DFT results

Within r2SCAN+rVV10, isolated Hf atom on substrate-free 1H-WS₂ single layer with two side-by-side through-thickness S divacancies (at the transition state for passing through) is found to have an E_def(sheet) of 5.58 eV.
one Sb atom on free-standing nanoporous graphene with a F-terminated one-ring pore (6 C atoms removed, 6 rim atoms each bonded to one F) (at the transition state for passing through) was studied in r2SCAN+rVV10 (remark: the highest hop lies on one face, not in the crossing), where its E_def(sheet) equals 2.17 eV.
Within r2SCAN+rVV10, one Cu atom on free-standing monolayer h-BN with a single B vacancy whose 3 rim atoms are replaced by O (at the transition state for passing through) is found to have an E_def(sheet) of 2.89 eV.
one tin atom on an unsupported 1H-phase MoSe₂ monolayer with one selenium vacancy on the upper side (at the transition state for passing through) was studied in r2SCAN+rVV10, where its E_def(sheet) equals 7.09 eV.
Pb single atom on pristine 1T-phase ZrS₂ monolayer, free-standing (at the transition state for passing through) was studied in r2SCAN+rVV10, where its E_def(sheet) equals 4.46 eV.
one iron atom on an unsupported 1H-phase WS₂ monolayer with one sulfur vacancy on the upper side (at the transition state for passing through) was studied in r2SCAN+rVV10, where its E_def(sheet) equals 4.07 eV.
Within r2SCAN+rVV10, one Ti atom on free-standing monolayer 1H-WSe2 with a vacancy of one W and three of its Se neighbours (cut from the upper face) (at the transition state for passing through) is found to have an E_def(sheet) of 1.75 eV.
isolated Ta atom on substrate-free 1T-ZrS₂ single layer with a cross-layer S vacancy pair on nearest-neighbour top and bottom sites (at the transition state for passing through) was studied in r2SCAN+rVV10, where its E_def(sheet) equals 1.85 eV.